Simulation summary

| Formula | Space group | Case | Theory | Remark | Result |
|---|---|---|---|---|---|
| rhenium trioxide | P6/mmm | (10-10) surface, 15.4 Å thick layer | MACE-MPA-0 (machine-learned potential) | - | γ_surf 1.19 J/m² |
| VNbO4 | C2/m | - | PBEsol | - | bulk modulus B 180 GPa |
| 2H-YCuO2 | P6_3/mmc | Er at the Y position (Er_{Y}), sublattice concentration 1/8 | HSEsol | - | theoretical HOMO-LUMO energy gap ΔEHL 4.023 eV; M_tot per cell 3 Bohr magnetons; largest on-site spin moment 2.950 Bohr magnetons |
| AgAl | Fd-3m | (001) surface, 4.0 Å thick layer | MS-PBEl | doubtful: the k-mesh, or the interpolation on it, may be too coarse | DOS near EF (about ±0.2 eV) 0.425 states/eV per atom |